Simulation summary

At the r2SCAN level, an O atom (bonded to 1 In, 1 Ga and 1 Zn; 3.73 Å from the defect) at interstitial H (charge +1; as a hydroxyl; nearest metals Ga at 2.4 Å, In at 2.6 Å, In at 2.8 Å, Zn at 2.9 Å and Ga at 3.1 Å) in amorphous InGaZnO4 (cooled at 270 K/ps) (remark: not checked against measurements; a learned potential made the glass; without the cell's charged background, about 0.2 eV higher per unit of positive charge; with the core hole its sign may differ) shows an initial-state O 1s core-level binding energy shift relative to the O average in the defect-free film of 0.27 eV and an O 1s binding energy shift in the initial-state approximation, relative to the same atom without the defect of 0.43 eV.